Simulation summary

1. Rh5Cu in P4/mmm, (101)-oriented surface, 10.4 Å slab: LDA density of states within about 0.2 eV of the Fermi energy 1.478 states/eV per atom
2. Pd2AgSn2 in P-3m1, (10-10) surface, 7.8 Å film: MS-B86bl density of states within about 0.2 eV of the Fermi energy 0.376 states/eV per atom
3. SrNi4In2 in I4/mcm, (100)-oriented surface, 7.8 Å slab: vdW-DF-cx density of states within about 0.2 eV of the Fermi energy 0.925 states/eV per atom
4. Co3Ag2Al in C2/m, (100) surface, 12.2 Å film: SOGGA density of states within about 0.2 eV of the Fermi energy 0.950 states/eV per atom, spin polarisation of the electronic states near the Fermi level -60.99 %, maximum local spin moment 1.711 Bohr magnetons
5. MgHfZn in P4/nmm, (100)-oriented surface, 9.6 Å slab: r²SCAN density of states within about 0.2 eV of the Fermi energy 0.577 states/eV per atom
6. Hf3WC4 in C2/m, (010)-oriented surface, 8.0 Å slab: HSE06 density of states within about 0.2 eV of the Fermi energy 0.236 states/eV per atom
7. La2Rh2Pd in Immm, (100)-oriented surface, 9.1 Å slab: r2SCAN+SOC density of states within about 0.2 eV of the Fermi energy 0.593 states/eV per atom
8. YGa3 in Pm-3m, (111)-oriented surface, 12.2 Å slab: r²SCAN density of states within about 0.2 eV of the Fermi energy 0.333 states/eV per atom